We ran HSE06+D3(BJ) on substitutional S on the O site near the interface of amorphous HfO2 on monolayer WS2 (at a depth of 0.7 Å in amorphous HfO2 from interface 1, 2-fold coordinated by Hf) (remark: one site in one model; a metastable level; this method missed its lab check) and found that its ε_vert(+1 → 0) − E_VBM(monolayer WS2) is 1.00 eV, its relaxation energy after the vertical transition from charge +1 to 0 is 0.67 eV, its ε_vert(0 → +1) − E_VBM(monolayer WS2) is -0.09 eV, its relaxation energy after the vertical transition from charge 0 to +1 is 0.42 eV and its ΔQ = (Σ m_i ΔR_i²)^½ between charge states +1 and 0 is 3.2 amu^½ Å.